Simulation summary

## HfSn$_2$GeO$_8$ in Cmm2
r2SCAN results
hole effective mass m$_h$* harmonically averaged over directions: 1.603 mₑ

## SnSiO$_4$ in Cmmm, +2% biaxial strain in the (001) plane, other dimensions held
SCAN results
hole effective mass m$_h$* harmonically averaged over directions: 1.453 mₑ

## YBO$_3$ in Pm$\bar{3}$m
r2SCAN results
hole effective mass m$_h$* harmonically averaged over directions: 0.725 mₑ

## TiO$_2$ in P6$_2$22, -1% biaxial strain in the (10-10) plane
GLLB-SC results
remark: doubtful
hole effective mass m$_h$* harmonically averaged over directions: 2.165 mₑ
measured: unstrained TiO2 (anatase, I41/amd): hole mass 0.8 m_e (298 K)

## WMoSe$_4$, isolated sheet
rSCAN results
hole effective mass m$_h$* harmonically averaged over directions: 0.513 mₑ

## HfSiO4 in Cmmm
PBEsol results
hole effective mass m$_h$* harmonically averaged over directions: 1.647 mₑ

## 21R-SiC, +0.75% uniaxial strain along [0001]
PBE+D3(BJ) results
hole effective mass m$_h$* harmonically averaged over directions: 0.732 mₑ
measured: unstrained SiC (alpha, wurtzite, P63mc): hole mass 1 m_e (300 K)

## SnO$_2$ in P6$_2$22, at 4 GPa
MS2 results
remark: doubtful
hole effective mass m$_h$* harmonically averaged over directions: 8.961 mₑ

## Sc$_4$InN$_5$ in R$\bar{3}$m, +1.5% uniaxial strain along [11-20], other dimensions held
r2SCAN results
hole effective mass m$_h$* harmonically averaged over directions: 0.414 mₑ
energy relative to the unstrained structure: 2.934 meV per atom
applied uniaxial stress (σ > 0 for tension): 5.881 GPa

## MgZn2O3 in C2/m
LDA results
remark: doubtful
hole effective mass m$_h$* harmonically averaged over directions: 1.201 mₑ

## In2SeS in Pmn21, -1.6% biaxial strain in the (001) plane
PBE results
hole effective mass m$_h$* harmonically averaged over directions: 0.562 mₑ
energy relative to the unstrained structure: 1.833 meV per atom
average in-plane stress (tensile positive): -0.665 GPa

## BiCu3S3 in R-3
PBEsol results
remark: doubtful
hole effective mass m$_h$* harmonically averaged over directions: 1.020 mₑ